{"compound": "clean Cu2O(111) slab", "system": "surface O atom (bonded to 3 Cu; level with the surface's top heavy atom; one of 4 alike)", "method": "PBEsol ΔSCF on r²SCAN+rVV10 geometries", "remark": "its lab check passed, but had no case like this; another termination may be more stable; the surface is metastable, as it has a lower form", "core-level O 1s binding energy (from the vacuum level, calibrated to one measured line) [eV]": 535.43, "core-level O 1s binding-energy shift (relative to the substrate's own line) [eV]": -0.58}
{"compound": "(2×2) phase of fcc-site O on Ir(111) at 1/4 ML coverage", "system": "surface O atom (bonded to Ir, and to C of the adsorbate; 0.8 Å above the adsorbate-free surface's top heavy atom) beside reacted acetic acid (split into C2H3O (on Ir and O) and OH (on Ir)), at a coverage of 0.98/nm²", "method": "PBEsol ΔSCF on r²SCAN+rVV10 geometries", "remark": "other products may be lower", "core-level O 1s binding energy (from the Fermi level, calibrated to one measured line) [eV]": 531.26}
{"compound": "clean α-Al2O3(0001)", "system": "surface O atom (bonded to 2 Al, and to Ta of the adsorbate; 0.3 Å above the adsorbate-free surface's top heavy atom) beside reacted Ta(NMe2)5 (split into C8H24N4Ta (on Al and O) and C2H6N (on Al)), at a coverage of 0.73/nm²", "method": "HSE06 ΔSCF on r²SCAN+rVV10 geometries", "remark": "its lab check passed, but had no case like this; other products may be lower", "core-level O 1s binding energy (from the vacuum level of the adsorbate-free surface, calibrated to one measured line) [eV]": 535.80, "core-level O 1s binding-energy shift (relative to the substrate's own line) [eV]": 0.57}
{"compound": "(101) surface of α-cristobalite SiO2 with a single-silanol density of 4.9 nm⁻²", "system": "surface O atom (bonded to Si, and to Hf of the adsorbate; 0.3 Å below the adsorbate-free surface's top heavy atom) beside the adsorbed product of the step O-Hf(NEtMe)3* + NH3 → O-Hf(NH2)(NEtMe)2* + HNEtMe (earlier: Hf(NEtMe)4 binds at O-H and loses NEtMe as HNEtMe), at a coverage of 0.61/nm²", "method": "HSE06 ΔSCF on r²SCAN+rVV10 geometries", "remark": "its lab check passed, but had no case like this; the product may have lower forms", "core-level O 1s binding energy (from the vacuum level of the adsorbate-free surface, calibrated to one measured line) [eV]": 536.35, "core-level O 1s binding-energy shift (relative to the substrate's own line) [eV]": -1.60}
{"compound": "monoclinic HfO2(001) between TiN(111) electrodes", "system": "O atom (bonded to 3 Hf at 2.00 to 2.14 Å; 3.1 Å into the monoclinic HfO2(001) from the electrode's outer plane) in a stack", "method": "PBEsol ΔSCF on r²SCAN geometries", "remark": "atoms' shifts narrowly missed their lab check; one small model of the interface; the oxide's binding energies are probably too high", "core-level O 1s binding energy (from the Fermi level, calibrated to one measured line) [eV]": 531.09}
{"compound": "β-Si3N4 (0001) facet functionalized with NH2 at 6.0/nm² and NH at 6.0/nm²", "system": "O atom (in C6O6W; bonded to C; 5.8 Å above the adsorbate-free surface's top heavy atom) of reacted W(CO)6 (turned into C6H2NO6W (with NH2 from the slab, on Si)), at a coverage of 0.67/nm²", "method": "r²SCAN ΔSCF on r²SCAN+rVV10 geometries", "remark": "its lab check passed, but had no case like this; other products may be lower", "core-level O 1s binding energy (from the vacuum level of the adsorbate-free surface, calibrated to one measured line) [eV]": 536.71}
{"compound": "Si(100)-(2×1), with one OH and one H on each dimer, and every OH on the same side of the row", "system": "surface O atom (bonded to 2 Si; accepting an H bond from O; 0.9 Å below the adsorbate-free surface's top heavy atom) beside reacted XeF2 (split into Xe (with no bond to the surface) and 2 × F (on Si)), coverage 0.85 per nm²", "method": "r²SCAN ΔSCF on r²SCAN+rVV10 geometries", "remark": "its lab check passed, but had no case like this; other products may be lower", "core-level O 1s binding energy (from the vacuum level of the adsorbate-free surface, calibrated to one measured line) [eV]": 535.95}
{"compound": "gaseous acetylacetone (enol) (Hacac)", "system": "O atom (bonded to H and C; donating an H bond to O), free molecule", "method": "RPBE ΔSCF on r²SCAN+rVV10 geometries", "core-level O 1s binding energy (from the vacuum level, calibrated to one measured line) [eV]": 538.57, "core-level O 1s binding-energy shift (relative to O bonded to 2 H in gaseous H2O) [eV]": -1.33}